Calculated properties

RPBE predicts that quartz (SiO2) (P3_221) (ε_biax = -1% in the (0001) plane) has a calculated band gap of 5.69 eV. Experimentally, unstrained SiO2 (quartz, P3121) has a band gap of 9.0 eV (approximate).
PBE gives HfNbSi2O8 (P2) (-2.4% uniaxial strain along [100]) a longest distance from Hf to its first shell of neighbours of 2.093 Å and a mean transverse strain of 0.609 %.